First-principles data

| formula | symmetry | theory | volume [Å³ per atom] |
|---|---|---|---|
| Sr2CaPbS4 | P2/m | r2SCAN+rVV10 | 26 |
| Sr3Cu4Ga4 | No. 217 | r2SCAN | 21 |
| VTeSe | No. 12 | r2SCAN+rVV10 | 24 |
| RaPtPoO6 | P312 | r2SCAN | 17 |